r²SCAN+rVV10 gives Tl3SeCl (C2/m) an average distance from the Se site to its 6 nearest neighbors of 3.038 angstrom.
DFT-r2SCAN predicts that YNa$_2$SbSe$_4$ (#10) has an average distance from the Se site to its 6 nearest neighbors of 2.955 angstrom.
DFT-HSE06 predicts that Pb$_5$SrSe$_6$ (#12) has an average distance from the Se site to its 6 nearest neighbors of 3.097 angstrom.
r²SCAN+D3(BJ) predicts that ZrSe$_2$S$_6$ (#12) has an average distance from the Se site to its 6 nearest neighbors of 2.512 angstrom.